DFT results

compound, space group, system, theory, remark, result
α-quartz SiO2, P3221, "N on O's site next to interstitial Li, charge 0, atom: Li with 1 N at 1.93 Å, 3 O at 2.00 to 2.02 Å and 2 Si at 2.52 to 2.60 Å, part of the defect", r²SCAN ΔSCF, "such values missed their lab check, which had only other elements", Li 1s binding energy minus that of interstitial lithium in charge state +1 -1.98 eV; initial-state Li 1s binding-energy shift with respect to the Li interstitial with charge +1 -1.76 eV; final-state contribution to the Li 1s core-level shift relative to interstitial Li in charge state +1 -0.22 eV
reaction of Al(N(CH3)2)3* with TiF4* to form Al(N(CH3)2)3F* and TiF3* on Al-terminated Al3Ti(110), -, -, harmonic transition-state theory on r²SCAN+rVV10//rev-vdW-DF2, "the same calculation in rev-vdW-DF2 missed its lab check on barriers; only an estimate, as no saddle converged", "log10 k_fwd (s⁻¹ per site, unit coverages) at 200 °C -2.2; log10 k_fwd (s⁻¹ per site, unit coverages) at 300 °C 0.5; log10 k_fwd (s⁻¹ per site, unit coverages) at 400 °C 2.5"
CH3C(O)CC(CH)O* dissociation to CH2C(O)CC(CH)O* + H* at the (110) surface of molybdenum, -, -, harmonic transition-state theory on r²SCAN+rVV10//rev-vdW-DF2, the same calculation in rev-vdW-DF2 missed its lab check on barriers, "log10 of the rate constant of the forward reaction in s⁻¹ at 200 °C 4.7; log10 of the rate constant of the forward reaction in s⁻¹ at 300 °C 6.1; log10 of the rate constant of the forward reaction in s⁻¹ at 400 °C 7.1; log10 of the reverse rate constant in s⁻¹ at 300 °C, per site at unit coverages 4.4"
gas-phase reaction e + Zr(OH) → OH⁺ + Zr + 2e, -, -, B2GP-PLYP-D3(BJ)//ωB97X-D3(BJ), not checked against measurements; spin-contaminated; an atom's spin-orbit lowering may be too small, 0 K thermochemical threshold energy 18.09 eV
gas-phase reaction e + Sr(OH) → OH⁺ + Sr + 2e, -, -, CCSD(T)//ωB97X-D3(BJ), not checked against measurements, 0 K thermochemical threshold energy 16.95 eV
the gas-phase reaction Zr(NMe2)3(OEt) → Zr(NMe2)3 + OEt, -, -, PBE0-D3(BJ), not checked against measurements, "BDE_298 458.8 kJ mol⁻¹; reaction entropy change at 298 K, 1 bar 167 J/(mol K)"
amorphous In-Ga-Zn oxide (In:Ga:Zn = 1:3:2), -, "O atom (bonded to 1 In and 2 Ga; to 2 Ga and 1 Zn without the defect; 2.91 Å from the defect) at an O vacancy holding one H (charge +1; as H on metal; the missing O was bonded to 2 Ga and 1 Zn; nearest metals Ga at 2.0 Å, Ga at 2.0 Å, Zn at 2.9 Å, Ga at 3.2 Å and Ga at 3.3 Å)", LAK on r²SCAN geometries, such values missed their lab check; a learned potential made the glass, nuclear quadrupole coupling constant C_Q of ¹⁷O 4.96 MHz
"Si0.5Ge0.5(100)-(2×1), with one F on each dimer atom", -, "etch step (*Ge)2GeF2 + HF(g) → (*Ge)GeF3 + *GeH (HF breaking the Ge-Ge back bond; once the site has reacted with 1 F2), 1.22 nm² cell", r²SCAN+rVV10, this method missed its lab check on barriers; one random arrangement of the alloy, "energy barrier from the adsorbed state 1.85 eV; transition-state energy relative to the separated reactants 1.29 eV; E_b,rev 1.40 eV"
bare m-ZrO2(-111) surface, -, "surface O atom (bonded to 2 Zr, and to Si of the adsorbate; 0.1 Å above the adsorbate-free surface's top heavy atom) beside reacted SiHCl3 (split into Cl2HSi (on O and Zr) and Cl (on Zr)), areal coverage of 0.75 per square nanometer", PBEsol ΔSCF on r²SCAN+rVV10 geometries, "its lab check passed, but had no case like this; other products may be lower", O 1s XPS binding energy referred to the vacuum level of the surface before adsorption and calibrated to a single measured peak 536.73 eV; oxygen 1s core-electron binding energy shift (ΔCEBE) from the same level in the substrate 1.39 eV
AlMe2(OiPr) adsorbed on bare InP(110), -, "adsorbed as the whole molecule, 0.68 per square nanometre", ωB97M-V//r²SCAN+rVV10, "the same calculation in r2SCAN+rVV10 missed its lab check; counts from the monomer, though the vapour can be largely dimers", "adsorption energy, negative when adsorption is favourable -1.99 eV"
bare Ru(0001), -, "ordered monolayer of the amine C4H11N (R-NH2 → RNH2*, R = butyl)", rev-vdW-DF2, "not checked against measurements; a small difference, which magnifies errors", differential reaction energy per molecule from 3.97 to 4.54 molecules/nm² (negative = favorable) -0.9 eV; differential reaction energy per molecule from 4.54 to 5.29 molecules/nm² (negative = favorable) -1.2 eV
gas-phase abstraction Ir(acac)(CO)2 + NH2 → Ir(CH3C(O)CHC(CH2)O)(CO)2 + NH3, -, acac: acetylacetonate, PBE0-D3(BJ)//ωB97X-D3(BJ), the same calculation in ωB97M-V missed its lab check on activation energies, doublet TS enthalpy relative to isolated reactants (T = 298 K) 9.8 kJ mol⁻¹
zirconium nitride, Fm-3m, "suspended (111)-oriented film, 0.66 nm in thickness,, 5 atomic layers, symmetric Zr termination", RPBE on rescaled r²SCAN geometries, this method missed its lab check on elements' work functions, work function 4.06 eV
HZO, Pc, "Si_Hf defect, polar orthorhombic phase, Hf and Zr in alternate (001) planes, charge 0, C1 symmetry, local vibrational mode: the 2nd highest of 3", HSE06 at r²SCAN's lattice, "its lab check passed, but had no case like this; the structure may be metastable in r2SCAN", harmonic vibrational frequency 939 cm-1
platinum silicide, Pnma, Cl substituting for Pt in an off-center position, PBEsol + defect scattering theory, "not checked against measurements; the crystal distorts easily, so it may depend on the cell; may depend on the cell's size; another form has nearly the same energy", direction-averaged residual resistivity per atomic percent in the dilute limit 52.8 μΩ cm per at.%; specific residual resistivity along the a axis (dilute limit) 40.0 μΩ cm per at.%; specific residual resistivity along the b axis (dilute limit) 49.9 μΩ cm per at.%; dilute-limit defect resistivity per at.% for current along c 68.5 μΩ cm per at.%
reaction of the OH⁻ ion with Ge(SiH3)(OH)2-H (a cluster model of SiGe) in water that breaks the Ge-H bond, -, "plus 3 explicit H2O, etchant conc. 1 M, proceeding associatively", B3LYP-D4/C-PCM, this method missed its lab check; ωB97M-V's barriers for Ge and SiGe are far above those from measured etch rates, ΔG(lower → upper point) at T = 25 °C using the barrier-determining pair from ωB97M-V 91.0 kJ mol⁻¹